DFT results

crystal; space group; case; theory; remark; result
TaWSe₂Te₂; P3m1, trigonal; biaxial ε∥ = +1%, (0001) plane; N12-SX; -; near-Fermi-level density of states (DOS, window half-width ≈ 0.2 eV) 0.340 states/eV per atom
MgLaRu2Ge2; P4mm; -; rMS-RPBEl; -; near-Fermi-level density of states (DOS, window half-width ≈ 0.2 eV) 0.401 states/eV per atom
MnWV₄; F-43m, cubic; -; WC; -; "near-Fermi-level density of states (DOS, window half-width ≈ 0.2 eV) 0.868 states/eV per atom; spin polarization P close to the Fermi level 62.77 %; max. atomic spin moment ms 2.808 μB"
W₂N; R-3m, rhombohedral; 8 GPa; r2SCAN; -; "near-Fermi-level density of states (DOS, window half-width ≈ 0.2 eV) 0.532 states/eV per atom; average electron speed at the Fermi level 4.100 10⁵ m/s"
CsCl-type CoSi; Pm-3m, cubic; +2.25% shear, axes [001] and [110]; HSE06; -; "near-Fermi-level density of states (DOS, window half-width ≈ 0.2 eV) 0.102 states/eV per atom; spin polarization P close to the Fermi level 44.96 %; max. atomic spin moment ms 1.082 μB; strain-induced change in total energy 1.453 meV/atom; tangential stress 1.979 GPa"
IrPdNi₂Si₂; P4mm, tetragonal; -; r²SCAN+SOC; -; near-Fermi-level density of states (DOS, window half-width ≈ 0.2 eV) 0.363 states/eV per atom
BaCu; Cmcm, orthorhombic; at the lattice parameters of BaZn; optB88-vdW; -; "near-Fermi-level density of states (DOS, window half-width ≈ 0.2 eV) 0.927 states/eV per atom; average electron speed at the Fermi level 3.611 10⁵ m/s"
Ca₂PtSn; P4/mmm, tetragonal; -; OFR2; doubtful; "near-Fermi-level density of states (DOS, window half-width ≈ 0.2 eV) 0.323 states/eV per atom; average electron speed at the Fermi level 8.497 10⁵ m/s"
In₂GaBSb₂P₂; Pmm2, orthorhombic; -; r2SCAN; -; near-Fermi-level density of states (DOS, window half-width ≈ 0.2 eV) 0.133 states/eV per atom
MnIr₃; Pm-3m, cubic; -; r²SCAN+SOC; -; "near-Fermi-level density of states (DOS, window half-width ≈ 0.2 eV) 1.080 states/eV per atom; max. atomic spin moment ms 3.301 μB; max. abs. orbital moment on a single atom 0.135 μB"
MgAuZn2; I-4m2; -; SOGGA11; -; "near-Fermi-level density of states (DOS, window half-width ≈ 0.2 eV) 0.253 states/eV per atom; average electron speed at the Fermi level 10.78 10⁵ m/s"
ordered BaSn₀.₅Ge₀.₅; Amm2, orthorhombic; biaxial ε∥ = +0.75%, (001) plane; r²SCAN+SOC; -; "near-Fermi-level density of states (DOS, window half-width ≈ 0.2 eV) 0.295 states/eV per atom; average electron speed at the Fermi level 3.092 10⁵ m/s"
ZrCoNiSi2; I-4m2; -2% uniaxial strain along [001]; HISS; -; "near-Fermi-level density of states (DOS, window half-width ≈ 0.2 eV) 0.225 states/eV per atom; spin polarization P close to the Fermi level 16.69 %; max. atomic spin moment ms 1.597 μB; strain-induced change in total energy 3.767 meV/atom; applied uniaxial stress (σ > 0 for tension) -4.586 GPa"
ScNi₄Au; F-43m, cubic; uniaxial [111] strain of +3.6%, laterally clamped; PBEsol; -; "near-Fermi-level density of states (DOS, window half-width ≈ 0.2 eV) 1.115 states/eV per atom; strain-induced change in total energy 14.79 meV/atom; applied uniaxial stress (σ > 0 for tension) 9.875 GPa"
Ag3CuIn2; Pm; -; HSE06; -; near-Fermi-level density of states (DOS, window half-width ≈ 0.2 eV) 0.228 states/eV per atom
B₃AlP₂Sb₂; P3m1, trigonal; -; HSE06; -; near-Fermi-level density of states (DOS, window half-width ≈ 0.2 eV) 0.150 states/eV per atom